Computed values

[HSEsol] trigonal Ti2MgBi2PbO9 (space group #158): enthalpy of formation = -2.25 eV atom⁻¹